## one Mn adatom at the triangular-microfaceted B step of the Ru(0001) surface
transition-state theory on r2SCAN+rVV10 with PBEsol's prefactor results
remark: this method missed its lab check on barriers; the program warned about an electronic state; the slab's magnetism may be an artefact; the prefactor is assumed, and may be tenfold off
rate per path of descending the step by exchange (25 °C): 0.00021 s⁻¹
rate per path of descending the step by exchange (100 °C): 0.36 s⁻¹
rate per path of descending the step by exchange (250 °C): 1700 s⁻¹
rate per path of descending the step by exchange (400 °C): 190000 s⁻¹

## one Ti adatom at the triangular-microfaceted B step of the Rh(111) surface
transition-state theory on PBEsol results
remark: the same calculation in r2SCAN+rVV10 missed its lab check on barriers; the prefactor is assumed, and may be tenfold off
rate per path of descending the step by exchange (25 °C): 2.8e+07 s⁻¹
rate per path of descending the step by exchange (100 °C): 2.8e+08 s⁻¹
rate per path of descending the step by exchange (250 °C): 4e+09 s⁻¹
rate per path of descending the step by exchange (400 °C): 1.7e+10 s⁻¹

## single Sn adatom at an A step (with a square microfacet) of Cu(111)
transition-state theory on r2SCAN+rVV10 results
remark: this method missed its lab check on barriers; the prefactor is assumed, and may be tenfold off
rate per path of descending the step by exchange (25 °C): 2e+08 s⁻¹
rate per path of descending the step by exchange (100 °C): 1.1e+09 s⁻¹
rate per path of descending the step by exchange (250 °C): 8.3e+09 s⁻¹
rate per path of descending the step by exchange (400 °C): 2.5e+10 s⁻¹

## one Zn adatom at the triangular-microfaceted B step of the Hf(0001) surface
transition-state theory on PBEsol results
remark: the same calculation in r2SCAN+rVV10 missed its lab check on barriers; the prefactor is assumed, and may be tenfold off
rate per path of descending the step by exchange (25 °C): 350 s⁻¹
rate per path of descending the step by exchange (100 °C): 33000 s⁻¹
rate per path of descending the step by exchange (250 °C): 5.9e+06 s⁻¹
rate per path of descending the step by exchange (400 °C): 1e+08 s⁻¹

## single Sb adatom at a close-packed step of Al(100)
transition-state theory on RPBE with r2SCAN+rVV10's prefactor results
remark: the same calculation in r2SCAN+rVV10 missed its lab check on barriers; the prefactor is assumed, and may be tenfold off
rate per path of descending the step by exchange (25 °C): 8.5e-06 s⁻¹
rate per path of descending the step by exchange (100 °C): 0.026 s⁻¹
rate per path of descending the step by exchange (250 °C): 240 s⁻¹
rate per path of descending the step by exchange (400 °C): 39000 s⁻¹

## one Cu adatom at the triangular-microfaceted B step of the Ag(111) surface
transition-state theory on r2SCAN+rVV10 results
remark: this method missed its lab check on barriers; the prefactor is assumed, and may be tenfold off; only a scale, as the barrier is under 3 kT
rate per path of descending the step by exchange (250 °C): 1.5e+11 s⁻¹
rate per path of descending the step by exchange (400 °C): 2.7e+11 s⁻¹

## single Ni adatom at an A step (with a square microfacet) of Ti(0001)
transition-state theory on RPBE with PBEsol's prefactor results
remark: the same calculation in r2SCAN+rVV10 missed its lab check on barriers; the prefactor is assumed, and may be tenfold off
rate per path of descending the step by exchange (25 °C): 1600 s⁻¹
rate per path of descending the step by exchange (100 °C): 120000 s⁻¹
rate per path of descending the step by exchange (250 °C): 1.5e+07 s⁻¹
rate per path of descending the step by exchange (400 °C): 2.3e+08 s⁻¹

## single Zn adatom at a close-packed step of Au(100)
transition-state theory on RPBE with r2SCAN+rVV10's prefactor results
remark: the same calculation in r2SCAN+rVV10 missed its lab check on barriers; the prefactor is assumed, and may be tenfold off
rate per path of descending the step by exchange (25 °C): 6.4e+06 s⁻¹
rate per path of descending the step by exchange (100 °C): 1e+08 s⁻¹
rate per path of descending the step by exchange (250 °C): 2.3e+09 s⁻¹
rate per path of descending the step by exchange (400 °C): 1.3e+10 s⁻¹

## single Cu adatom at an A step (with a square microfacet) of Re(0001)
transition-state theory on r2SCAN+rVV10 results
remark: this method missed its lab check on barriers; the prefactor is assumed, and may be tenfold off
rate per path of descending the step by exchange (25 °C): 0.63 s⁻¹
rate per path of descending the step by exchange (100 °C): 210 s⁻¹
rate per path of descending the step by exchange (250 °C): 160000 s⁻¹
rate per path of descending the step by exchange (400 °C): 6.3e+06 s⁻¹

## single Ag adatom at an A step (with a square microfacet) of Zr(0001)
transition-state theory on RPBE with PBEsol's prefactor results
remark: the same calculation in r2SCAN+rVV10 missed its lab check on barriers; the slab's magnetism may be an artefact; the prefactor is assumed, and may be tenfold off
rate per path of descending the step by exchange (25 °C): 21 s⁻¹
rate per path of descending the step by exchange (100 °C): 3200 s⁻¹
rate per path of descending the step by exchange (250 °C): 950000 s⁻¹
rate per path of descending the step by exchange (400 °C): 2.2e+07 s⁻¹